Simulation summary

gaseous HfCl2(NH2)2, name: diamidodichlorohafnium / binary-encounter-Bethe (BEB) theory on Hartree-Fock orbitals with an ωB97M-V threshold (remark: not checked against measurements; Hartree-Fock's electronic state may differ from DFT's) / electron-impact TICS at 10 eV 0.00719 Å² / electron-impact TICS at 12 eV 0.306 Å² / electron-impact TICS at 15 eV 1.92 Å² / electron-impact TICS at 20 eV 5.49 Å² / electron-impact TICS at 30 eV 10.2 Å² / electron-impact TICS at 50 eV 14.0 Å²
low-density amorphous structure of InGaZnO4 at 5.24 grams per cubic centimetre, Ga atom (bonded to 5 O; 3.64 Å from the defect) at interstitial H (charge -1; as H on metal; nearest metals Ga at 1.5 Å, Zn at 2.7 Å, Ga at 2.8 Å, Ga at 3.0 Å and In at 3.0 Å) / r²SCAN (remark: not checked against measurements; a learned potential made the glass; usually not the lowest form at this charge; without the cell's charged background, about 0.2 eV higher per unit of positive charge; with the core hole its sign may differ) / Ga 1s XPS binding energy shift (initial-state approximation) referenced to the mean of all Ga sites in the defect-free film 0.25 eV / ΔEB(Ga 1s, initial state) with respect to the same site in the defect-free cell 0.15 eV
gaseous InH2F⁻, doublet, anion of: fluorodihydridoindium / ωB97X-D3(BJ) / Hirshfeld charge on In -0.06 e / Hirshfeld net atomic charge on each hydrogen -0.23 e / Hirshfeld charge on F -0.49 e / unpaired spin population on indium from Hirshfeld analysis 0.80 / Hirshfeld spin population ρ_spin of each H 0.08 / unpaired spin population on fluorine from Hirshfeld analysis 0.04
rutile SnO2, vanadium atom occupying a tin lattice site, μi = μi(pure element) for every species / HSE06 (remark: a hybrid suits this metal reservoir poorly; not checked against measurements) / formation energy ΔEf with the Fermi level at the center of the bandgap -2.30 eV / favored charge state for the Fermi level at the gap center 0.00 e / charge-state +1 formation energy (EF at the VB maximum) -3.37 eV / charge-state 0 formation energy (EF at the VB maximum) -2.30 eV / charge-state -1 formation energy (EF at the VB maximum) 0.42 eV
aqueous [Fe(H2PO2)(H2O)5]²⁺ ion, octahedral, sextet, ligand bound by 1 O; ligand, in any protonation state: hypophosphite / B3LYP-D4/C-PCM with no outer waters / maximum harmonic frequency ω_max 3800 cm⁻¹
Ta self-diffusion along the Σ5 (310)[001] symmetric tilt grain boundary in bcc Ta / r²SCAN (remark: this method missed its lab check) / V_Ta migration barrier along [001] 1.19 eV / V_Ta migration barrier along [1-30] 1.19 eV / Em(Ta_i) along [001], self-interstitial 0.84 eV / Em(Ta_i) along [1-30], self-interstitial 0.84 eV
C2H2 adsorbed on Rh(111) precovered with 4.0 CH3C per nm², 1.01 nm² cell / optB88-vdW//rev-vdW-DF2 (remark: the same calculation in rev-vdW-DF2 missed its lab check on clean surfaces) / binding energy to the surface (negative if bound) -2.58 eV / E_ads − E_ads(clean surface), positive if weaker 0.13 eV
fcc Cu, diffusion of the Zn_Cu-v_Cu complex, path: the lowest for long-range travel / RPBE / migration energy ΔEm 0.70 eV
amorphous In-Zn mixed oxide with a molar In-to-Zn ratio of 1:1, O atom (bonded to 3 In and 1 Zn at 1.93 to 2.48 Å), pristine, quenched model 1 / r²SCAN (remark: such values missed their lab check; a learned potential made the glass) / ¹⁷O quadrupolar coupling constant C_Q -2.05 MHz / quadrupolar asymmetry parameter ηQ 0.44
hydrogenated amorphous silicon nitride (SiN:H) with 20% H (modelled as Si44N62H26), reaction Si-N + H2 → Si-H + H-N of one molecule with one Si-N bond, at one 1.71 Å bond picked as typical, with the attacked Si bonded to 4 N, and the leaving N to 3 Si at angles of 117° and 126° to the bond / PBE0-D3(BJ) on r²SCAN+rVV10 geometries (remark: barely checked against measurements; the glass is a bond-switching model; probably about 0.2 eV too low, to judge by coupled cluster on molecules; the attacked bond doesn't fully break) / reaction barrier measured from the free molecule and the empty glass 2.47 eV / activation energy relative to the molecule's lowest-energy state next to the bond 2.44 eV
the gas-phase dissociation WOBr2 → WBr2 + O / r²SCAN-D4//ωB97X-D3(BJ) (remark: not checked against measurements; a ground state's spin is unsure) / BDE(0 K) 7.83 eV
GaN(10-10) (clean surface), etch step *NH2 + *NH → *N + NH3(g) (NH3 forming from NH2 and a neighbouring NH; once the site has reacted with 3 HF), computational cell spanning 0.99 nm² in the surface plane / HSE06-D3(BJ)//r²SCAN+rVV10 (remark: the initial surface may have a lower form) / calculated pre-reaction bandgap of the thin slab with surface states 2.98 eV / vacuum-aligned HOMO level of the starting slab -7.66 eV / slab LUMO energy vs. vacuum before the reaction step -4.68 eV
the reaction C2H4* → 2 CH2* on Si-terminated ZrSi2(021) (axes c < a < b) / harmonic transition-state theory on r²SCAN+rVV10//rev-vdW-DF2 (remark: the same calculation in rev-vdW-DF2 missed its lab check on barriers) / 200 °C forward rate constant, log10(k/s⁻¹) 5.3 / 300 °C forward rate constant, log10(k/s⁻¹) 6.7 / 400 °C forward rate constant, log10(k/s⁻¹) 7.6 / log₁₀(k_−1/s⁻¹), reverse step, per site with θ = 1 for each reacting adsorbate, T = 300 °C 4.1 / log10 of the reactive uptake coefficient per gas-surface collision at T = 300 °C 0.0
Mo60Si15N25 with an amorphous structure, melt-and-quench method / r²SCAN on PBEsol geometries (remark: a learned potential made the glass) / Fermi-level density of states 0.53 states/(eV atom)
Si3H8 adsorbed on Si-terminated tetragonal WSi2(112) / optB88-vdW//rev-vdW-DF2 (remark: the same calculation in rev-vdW-DF2 missed its lab check on binding energies) / adsorption Gibbs free energy ΔG_ads(T, p) at T = 200 °C and p = 10 Pa, harmonic approximation 0.59 eV / adsorption Gibbs free energy ΔG_ads(T, p) at T = 300 °C and p = 10 Pa, harmonic approximation 0.83 eV / adsorption Gibbs free energy ΔG_ads(T, p) at T = 400 °C and p = 10 Pa, harmonic approximation 1.07 eV
otherwise H-covered Si(110), band of the Ge-H stretch of GeH bonded to Ge and two Si (one mode per cell) at the reacting site before the step Cl* + H* → HCl(g) (at two bonded surface atoms (Ge-Cl and Ge-H)), 1.3 nm² cell / rev-vdW-DF2 / mean bond length ⟨r⟩ of the stretching bonds 1.552 Å
short-circuited SrMoO3/PbZr0.5Ti0.5O3/SrMoO3 (001) capacitor with a tetragonal P4mm film and MoO2-terminated electrodes, 17 cation planes thick, ending in PbO, ordered alloy, cubic perovskite SrMoO3 strained to fit the film, abrupt single-domain model / TASK on r²SCAN+rVV10 geometries (remark: the same calculation in HSE06 missed its lab check; sensitive to spin; carriers spilled into the film in r2SCAN+rVV10, so barriers and fields reflect a pinned band edge, not the interface) / electron SBH at the interface on the tail side of the polarization vector 1.05 eV / n-type Schottky barrier with polarisation pointing towards the interface -0.47 eV / φBp at the interface where P points from the electrode into the film 2.37 eV / Schottky barrier for holes ΦBp (P toward the contact) 3.89 eV
C in Fd-3m, Rh on C's site, in its lowest form at each charge / DD-r²SCAN / principal value of the isotropic elastic dipole tensor, P, for q = +1 and EF = E_VBM (positive = expansive) 33.9 eV
SiHMe3 adsorbed on hydroxylated monoclinic HfO2(-111), with 2.3 terminal OH, 2.3 bridging OH and 2.3 H2O per nm², adsorbed as the whole molecule, 0.76 per square nanometre / r²SCAN+rVV10 / deformation energy of the substrate 0.08 eV / molecular deformation energy on adsorption 0.04 eV / adsorbate-surface interaction energy E_int at the adsorbed geometry -0.81 eV / E_ads,nl (nonlocal dispersion part of the adsorption energy) -0.36 eV
amorphous SiO2 with 4.1 OH groups/nm², surface Si atom (bonded to 3 O, and to C of the adsorbate; 3.5 Å below the adsorbate-free surface's top heavy atom) beside reacted AlMe2(OiPr) (split into C4H10AlO (on O) and CH3 (on Si)), areal coverage of 0.69 per square nanometer / PBEsol ΔSCF on r²SCAN+rVV10 geometries (remark: its lab check passed, but had no case like this; one small patch, and a learned potential made the glass; the surface is metastable, as it has a lower form; other products may be lower) / Si 2p3/2 core-level binding energy (CLBE, from the surface's pre-adsorption vacuum level, aligned to one measured peak) 107.98 eV / binding energy offset of the silicon 2p3/2 photoemission peak from the substrate's own peak -0.61 eV
Co in P63/mmc, brittle cleavage along a (0001) sheet of Mo solutes occupying Co lattice sites, 4.78 Mo atoms/nm² (1 per 4 primitive surface cells), charge-neutral supercell, cleaved between atomic layers 1.98 Å apart, Mo on the relaxed cleavage surface / PBEsol / work function φ (of the face with Mo) 5.14 eV
gas-phase DEA reaction SiCl(NH2)2 + e⁻ → Si(NH2)2 + Cl⁻ / B2GP-PLYP-D3(BJ)//ωB97X-D3(BJ) (remark: not checked against measurements) / thermochemical reaction threshold ΔE(0 K) -0.76 eV
zinc-blende GeSi in F-43m, Ba_Si defect / r²SCAN / no. of unpaired e⁻ (charge 0) 0.0 / no. of unpaired e⁻ (charge -1) 1 / no. of unpaired e⁻ (charge -2) 0.0 / Ba local moment for q = -1 (PAW sphere) 0.01 μ_B
fluorinated MgO(111), with 13.1 bridging F per nm², O atom (bonded to O and 3 Mg of the surface) of adsorbed atomic O, areal coverage of 1.09 per square nanometer / r²SCAN+rVV10 (remark: a bond of the surface opens) / oxygen–oxygen bond length to the surface 1.42 Å / O(adsorbate)-Mg(surface) bond distance 1.93 Å / vertical distance above the highest heavy atom of the adsorbate-free surface -1.3 Å